{"compound": "Ti substituting for Ni at the coincidence interface of NiAl(110) with bcc Ta(110)", "system": "one solute atom per 0.70 nm², matched at 2:3 surface cells, rotated by 0°, Ta strained by 0.1% and 0.1%", "method": "DFT (r2SCAN)", "remark": "not checked against measurements; an idealized interface, with no sites tried inside the Ta; the conductor would break within itself first", "free surface segregation energy, substitutional bulk NiAl reference, solute at the Ta fracture surface, negative for binding [eV]": -0.40}